Computed values

NiRhH2 (P4/nmm) | r²SCAN | crystallographic density D$_{x}$ 9.36 g/cc | E$_{coh}$ 3.66 eV/atom | DOS at the Fermi level 0.64 per eV per atom
YbMg$_{4}$S$_{5}$ (R$\bar{3}$m) | r²SCAN | E$_{f}$ -1.80 eV/atom
CsAlTiO$_{4}$ (I$\bar{4}$) | HSE | computed direct gap E$_{g}$^dir 6.07 eV
Na$_{2}$NiF$_{5}$ (P4/m) | r2SCAN+U | compression modulus 26 GPa
SrMg$_{2}$As$_{2}$ (I4/mmm) | GGA-PBEsol | atomic volume 23.8 Å^3/atom
BiAlTe (R$\bar{3}$m) | r2SCAN+rVV10 | magnetization M 0.00 μB/atom
K$_{3}$PtAu$_{2}$ (Cmcm) | r2SCAN+rVV10 | crystallographic density D$_{x}$ 6.03 g/cc | E$_{hull}$ (compound itself excluded from the hull) 128 meV per atom | E$_{coh}$ 2.88 eV/atom | DOS at the Fermi level 0.29 per eV per atom
KInC2O6 (C2/c) | HSE | atomic volume 17.0 Å^3/atom
ScMg$_{2}$ (Fd$\bar{3}$m) | r²SCAN | E$_{f}$ 0.01 eV/atom
beta-Pb$_{3}$V$_{2}$O$_{8}$ | r2SCAN+rVV10 | magnetization M 0.00 μB/atom
HfCu$_{2}$Zn (Fm$\bar{3}$m) | phonons alone in r2SCAN, at 300 K | r2SCAN electron mean free path at 300 K 8.5 nm
PdTlPb (F$\bar{4}$3m) | GGA-PBEsol | crystallographic density D$_{x}$ 11.87 g/cc | DOS at the Fermi level 0.41 per eV per atom
La$_{2}$MgZrO$_{6}$ (R$\bar{3}$) | r2SCAN, of the electrons alone, at long wavelengths | refractive index (RI) 2.108 | birefringence 0.106
VNiSb (P6$_{3}$/mmc) | r2SCAN, from the optical spectrum | intraband plasma energy ħω_p 3.32 eV
AgSbCl$_{6}$ (R$\bar{3}$) | r2SCAN+rVV10 | crystallographic density D$_{x}$ 3.70 g/cc | E$_{hull}$ (compound itself excluded from the hull) 16 meV per atom | E$_{coh}$ 2.60 eV/atom
CdGa$_{2}$O$_{4}$ (Fd$\bar{3}$m), temperature: 300 | PET-OMAD, anharmonic (SCPH), on a structure that the potential relaxed and DFT didn't | lowest static phonon frequency in the supercell at 300 K (SCPH, machine-learned potential) 63 cm⁻¹ | static frequency of the softest cell-doubling mode at 300 K (SCPH, machine-learned potential) 63 cm⁻¹ | σ^A(300 K) from SCPH using an ML potential 0.26 | vibrational free energy at 300 K from SCPH with a machine-learned potential 33.9 meV per atom | temperature above which the structure is dynamically stable by SCPH with a machine-learning interatomic potential 0.0 K